First-principles data

Al1 Cr3 Li4 O8 in P2/m, no. 10
functional: r2SCAN+U
energy offset ΔE to the next same-spin valence band: 0.11 eV

Hg1 Ir1 O6 Sr2 in R-3, no. 148
functional: r²SCAN
energy offset ΔE to the next same-spin valence band: 0.09 eV

Cu1 F3 Hg1 in P-1, no. 2
functional: r²SCAN
energy offset ΔE to the next same-spin valence band: 0.20 eV

Mg1 O6 Ru2 in P4_2/mnm, no. 136
functional: r²SCAN
energy offset ΔE to the next same-spin valence band: 0.00 eV